compound, symmetry, method, remark, formation enthalpy [eV atom⁻¹], expt.
tetragonal calcium chloride, -, LDA, -, -2.64, CaCl2 (Pnnm): formation enthalpy = -190 kcal/mol
Ti5VCN5, P3m1, HSE, -, -1.58, -
HfMo2C3, P-3m1, HSE, doubtful: it includes the strain energy of another functional's geometry, -0.24, -
FeGaSi, F-43m, PET-OMat-S (machine-learned potential), -, -0.06, -
ScNi2Al, P4/mmm, mBEEF, -, -0.61, -
Sn2Si2Ge, Cm, HSE, -, 0.10, -
Mg3PbSe4, Pmmm, PET-OMat-S (machine-learned potential), -, -1.00, -
Y4SnN2S, P-6m2, vdW-DF2, -, -1.58, -
Ca2MgZn3, R-3m, HSE, -, -0.19, -
WNbCSn, P-6m2, r²SCAN, -, -0.13, -
CaLiPb, I4/mmm, r²SCAN, -, -0.49, -
LiAg2NbS4, P-42m, PET-OMat-S (machine-learned potential), -, -0.73, -
CsCdInBr2Cl4, C2, r²SCAN, -, -1.55, -
Sn2Pt2S7Te, Cm, SCAN+rVV10, doubtful: it includes the strain energy of another functional's geometry, -0.52, -
Mg2HgZn3Te6, P3m1, PET-OMat-S (machine-learned potential), -, -0.54, -
MgNi2Al, P6_3/mmc, GGA-PBEsol, -, -0.32, -
Co3Si2, R-3m, optPBE-vdW, -, -0.32, -
CaCu4Tl, F-43m, MACE-MPA-0 (machine-learned potential), -, -0.09, -
Si3GeS4Se4, P1, PET-OMAD-S+D3(BJ) (machine-learned potential), -, -0.50, -
TaWMo2S8, P3m1, vdW-DF-cx, doubtful: it includes the strain energy of another functional's geometry, -1.23, -
CaCo3SnGe, P-6m2, GGA-PBEsol, -, -0.20, -
CoSiN2, P6_3/mmc, HSE, -, 0.35, -
MgAg2GeO4, I-4, rMS-RPBEl, doubtful: it includes the strain energy of another functional's geometry, -1.20, -
ScGeSbSe4, R3m, HSE, doubtful: it includes the strain energy of another functional's geometry, -0.80, -
Mg2Sn2P3As, C2, PET-MAD-S 1.6 (machine-learned potential), -, -0.41, -
In3Al3P2As4, P3m1, MACE-MPA-0 (machine-learned potential), -, -0.34, -
CsSnCl2Br, Cm, PET-MAD-S 1.6 (machine-learned potential), -, -1.59, -
WZrTa2Ge2, I4mm, r2SCAN-L, -, -0.19, -
Zr3GaN, Cmcm, HSE, -, -1.17, -
Ba2CuAgGe6, Amm2, HSE, -, -0.34, -
Pb5S2Se3, R-3m, r²SCAN, -, -0.68, -
MgCdHg4Te6, P3m1, r²SCAN, -, -0.40, -